First-principles data

Compound, Space group, Case, Functional, Remark, Result
AlHf3N, "Cmcm, No. 63", "r2SCAN structure, axes a < c < b", LAK, -, ballistic conductance per area (across the (001) plane) 0.411 ×10¹⁵ S/m²; ballistic conductance per area (across the (100) plane) 0.734 ×10¹⁵ S/m²; ballistic conductance per area (across the (010) plane) 0.220 ×10¹⁵ S/m²; ballistic conductance per area (across the (110) plane) 0.707 ×10¹⁵ S/m²; ballistic conductance per area (across the (101) plane) 0.700 ×10¹⁵ S/m²; ballistic conductance per area (across the (011) plane) 0.357 ×10¹⁵ S/m²
eta2-AlCu, -, -, DFT (r2SCAN), not checked against measurements, ballistic conductance per area (across the (111) plane) 0.631 ×10¹⁵ S/m²; ballistic conductance per area (mean over all planes) 0.612 ×10¹⁵ S/m²
Cr3Si-type trimolybdenum silicide, -, r2SCAN structure, DFT-PBEsol, -, ballistic conductance per area (across the (001) plane) 0.794 ×10¹⁵ S/m²; ballistic conductance per area (across the (110) plane) 0.760 ×10¹⁵ S/m²; ballistic conductance per area (across the (111) plane) 0.761 ×10¹⁵ S/m²
Sn2Li7, "Cmmm, No. 65", "r2SCAN structure, axes c < a < b", DFT-PBEsol, -, ballistic conductance per area (across the (001) plane) 0.223 ×10¹⁵ S/m²; ballistic conductance per area (across the (100) plane) 0.153 ×10¹⁵ S/m²; ballistic conductance per area (across the (010) plane) 0.0876 ×10¹⁵ S/m²; ballistic conductance per area (across the (110) plane) 0.137 ×10¹⁵ S/m²; ballistic conductance per area (across the (101) plane) 0.220 ×10¹⁵ S/m²; ballistic conductance per area (across the (011) plane) 0.218 ×10¹⁵ S/m²
Ti3B4, "Immm, No. 71", -, hybrid DFT (HSE06), not checked against measurements, ballistic conductance per area (across the (001) plane) 0.363 ×10¹⁵ S/m²; ballistic conductance per area (across the (100) plane) 0.701 ×10¹⁵ S/m²; ballistic conductance per area (across the (010) plane) 0.398 ×10¹⁵ S/m²; ballistic conductance per area (across the (110) plane) 0.591 ×10¹⁵ S/m²; ballistic conductance per area (across the (101) plane) 0.690 ×10¹⁵ S/m²; ballistic conductance per area (across the (011) plane) 0.400 ×10¹⁵ S/m²
Pt3Al, Pm-3m, r2SCAN structure, r²SCAN with spin–orbit coupling, the lattice has imaginary phonons at 295 K in one or more functionals, ballistic conductance per area (across the (001) plane) 0.662 ×10¹⁵ S/m²; ballistic conductance per area (across the (110) plane) 0.625 ×10¹⁵ S/m²; ballistic conductance per area (across the (111) plane) 0.657 ×10¹⁵ S/m²
PdLi2Sb, "F-43m, No. 216", r2SCAN structure, r²SCAN with spin–orbit coupling, -, ballistic conductance per area (across the (001) plane) 0.609 ×10¹⁵ S/m²; ballistic conductance per area (across the (110) plane) 0.619 ×10¹⁵ S/m²; ballistic conductance per area (across the (111) plane) 0.649 ×10¹⁵ S/m²
NiHfSi, "Pnma, No. 62", "r2SCAN structure, axes b < a < c", LAK, -, ballistic conductance per area (across the (111) plane) 0.0652 ×10¹⁵ S/m²
RhNbSi, "Pnma, No. 62", "r2SCAN structure, axes b < a < c", LAK, -, ballistic conductance per area (across the (001) plane) 0.138 ×10¹⁵ S/m²; ballistic conductance per area (across the (100) plane) 0.140 ×10¹⁵ S/m²; ballistic conductance per area (across the (010) plane) 0.162 ×10¹⁵ S/m²; ballistic conductance per area (across the (110) plane) 0.153 ×10¹⁵ S/m²; ballistic conductance per area (across the (101) plane) 0.135 ×10¹⁵ S/m²; ballistic conductance per area (across the (011) plane) 0.160 ×10¹⁵ S/m²
InNi2Lu2, "Cmmm, No. 65", "r2SCAN structure, axes c < a < b", r²SCAN with spin–orbit coupling, -, ballistic conductance per area (across the (111) plane) 0.668 ×10¹⁵ S/m²
CsCl-type LiPd, Pm-3m, r2SCAN structure, DFT (r2SCAN), -, ballistic conductance per area (across the (001) plane) 0.696 ×10¹⁵ S/m²; ballistic conductance per area (across the (110) plane) 0.727 ×10¹⁵ S/m²; ballistic conductance per area (across the (111) plane) 0.773 ×10¹⁵ S/m²
Ga3Pt5, "Cmmm, No. 65", "r2SCAN structure, axes c < a < b", r²SCAN with spin–orbit coupling, the lattice has imaginary phonons at 295 K in one or more functionals, ballistic conductance per area (across the (001) plane) 0.543 ×10¹⁵ S/m²; ballistic conductance per area (across the (100) plane) 0.642 ×10¹⁵ S/m²; ballistic conductance per area (across the (010) plane) 0.303 ×10¹⁵ S/m²; ballistic conductance per area (across the (110) plane) 0.517 ×10¹⁵ S/m²; ballistic conductance per area (across the (101) plane) 0.555 ×10¹⁵ S/m²; ballistic conductance per area (across the (011) plane) 0.511 ×10¹⁵ S/m²